DFT results

ordered Hf0.8Zr0.2Se2 (C2/m), isolated sheet, 1L
functional: LAK
remark: doubtful: it includes the strain energy of another functional's geometry
formation energy: -1.44 eV/atom

Na2MoO4 (Fd-3m)
functional: r2SCAN meta-GGA
remark: doubtful: it includes the strain energy of another functional's geometry
formation energy: -2.29 eV/atom
measured: formation enthalpy -1466 kJ/mol, or -2.171 eV/atom (298 K)

Ir2W (Fd-3m)
functional: r2SCAN meta-GGA
formation energy: 0.34 eV/atom

Br6Rb2Te (Fm-3m)
functional: DFT-LDA
formation energy: -1.34 eV/atom

FeNi2Pt (Pmmm)
functional: PET-OMat-S (machine-learned potential)
formation energy: -0.11 eV/atom

Br8CdNa6 (Fm-3m)
functional: SevenNet-l3i5+D3(BJ) (machine-learned potential)
formation energy: -1.65 eV/atom

InGaNAs (P3m1)
functional: DFT (PBEsol)
formation energy: -0.11 eV/atom

Ga2Se2Te (R-3m), isolated sheet, 1L
functional: rev-vdW-DF2
formation energy: -0.29 eV/atom

ordered Sn1.5Si3.5C (Cm)
functional: PET-OMat-S (machine-learned potential)
formation energy: 0.36 eV/atom

NaCl-type SSr
functional: DFT (PBEsol)
formation energy: -2.19 eV/atom
measured: formation enthalpy -472.4 kJ/mol (298 K)

ordered In0.5Ga0.5N (Cm)
functional: PET-MAD-S 1.6+D3(BJ) (machine-learned potential)
formation energy: -0.39 eV/atom

WMoTe2S2, sheet
functional: optB88-vdW
remark: doubtful: it includes the strain energy of another functional's geometry
formation energy: -0.49 eV/atom

ordered Ga0.5Al0.5BN2 (P3m1)
functional: PET-MAD-S 1.6 (machine-learned potential)
formation energy: -0.85 eV/atom

Si4TaTi (Amm2)
functional: vdW-DF-cx
remark: doubtful: it includes the strain energy of another functional's geometry
formation energy: -0.47 eV/atom

ordered Rb0.5K0.5Sn4P3O12 (R3)
functional: r2SCAN meta-GGA
formation energy: -2.13 eV/atom

ordered Sn0.5Ge0.5Se (Pmc2_1), isolated sheet, 1L
functional: DFT-LDA
remark: doubtful: it includes the strain energy of another functional's geometry
formation energy: -0.14 eV/atom

α-Cl3Ti, isolated sheet, 1L
functional: PBE+D3(BJ)
formation energy: -1.66 eV/atom

1H-AlCaSi
functional: DFT (PBE)
formation energy: -0.38 eV/atom

Al4N5Y (Immm)
functional: DFT (PBEsol)
formation energy: -1.28 eV/atom

Cu4BiAs3S4 (Pm)
functional: DFT (PBEsol)
formation energy: -0.16 eV/atom

CrN3TiZr (Imm2)
functional: DFT (PBE)
formation energy: -1.27 eV/atom

ordered CsCdCl1.5Br1.5 (P-6m2)
functional: PET-OMAD-S (machine-learned potential)
formation energy: -1.46 eV/atom

monoclinic HfO2
functional: r2SCAN meta-GGA
remark: doubtful: it includes the strain energy of another functional's geometry
formation energy: -3.92 eV/atom
measured: formation enthalpy -1113 kJ/mol (monoclinic, 298 K)

4H-SnS2 (P63mc)
functional: PET-MAD-S 1.6+D3(BJ) (machine-learned potential)
formation energy: -0.60 eV/atom
measured: SnS2 (berndtite, P-3m1): formation enthalpy -149.8 kJ/mol, or -0.5175 eV/atom (298 K)

ilmenite MgO3Sn
functional: RPBE
remark: doubtful: it includes the strain energy of another functional's geometry
formation energy: -1.89 eV/atom

ordered Zr1.5Hf0.5CrN3 (P-62m)
functional: TPSS
remark: doubtful: it includes the strain energy of another functional's geometry
formation energy: -1.17 eV/atom

Cl12CsSn2Tl3 (P-4m2)
functional: DFT (PBEsol)
formation energy: -1.20 eV/atom

SnSi3C4 (P-43m)
functional: r2SCAN meta-GGA
formation energy: 0.01 eV/atom

INi2P (Pmn2_1)
functional: r2SCAN+rVV10
remark: doubtful: it includes the strain energy of another functional's geometry
formation energy: -0.21 eV/atom

As2MgSn (R3m)
functional: DFT (PBEsol)
formation energy: -0.21 eV/atom

C5Hf8 (R-3m)
functional: WC
remark: doubtful: it includes the strain energy of another functional's geometry
formation energy: -0.84 eV/atom

Rb2NaAgTi2O6 (C2)
functional: r2SCAN meta-GGA
remark: doubtful: it includes the strain energy of another functional's geometry
formation energy: -2.45 eV/atom